First-principles data

Cr-doped tetragonal (P42/nmc) ZrO2 with Cr on 12.5% of cation sites and compensating vacancies on 3.12% of O sites (stress-free, one quasi-random Zr28Cr4O62 cell) was studied in r²SCAN+rVV10 (remark: the tetragonal cell is distorted, and is tetragonal only on average), where its effective coordination number around Cr equals 5.3, its average bond distance of Cr to its bonded neighbors equals 1.985 Å, its effective coordination number around Zr equals 6.6, its average bond distance of Zr to its bonded neighbors equals 2.143 Å, its effective coordination number around O equals 3.3 and its average bond distance of O to its bonded neighbors equals 2.124 Å.
Within r²SCAN+rVV10, orthorhombic antipolar ZrO2 (space group No. 61, Pbca) containing chromium on 6.25% of its cation sites and charge-balancing oxygen vacancies on 1.56% of its O sites (stress-free, one quasi-random Zr30Cr2O63 cell) is found to have an effective coordination number around Cr of 5.8, an average bond distance of Cr to its bonded neighbors of 2.027 Å, an effective coordination number around Zr of 6.7, an average bond distance of Zr to its bonded neighbors of 2.143 Å, an effective coordination number around O of 3.4 and an average bond distance of O to its bonded neighbors of 2.134 Å.
polar orthorhombic (Pca21) HfO2 with Cr on 12.5% of the cation sites and compensating vacancies on 3.12% of the O sites (stress-free, one quasi-random Hf28Cr4O62 cell) was studied in r²SCAN+rVV10, where its effective coordination number around Cr equals 5.8, its average bond distance of Cr to its bonded neighbors equals 2.013 Å, its effective coordination number around Hf equals 6.5, its average bond distance of Hf to its bonded neighbors equals 2.119 Å, its effective coordination number around O equals 3.3 and its average bond distance of O to its bonded neighbors equals 2.105 Å.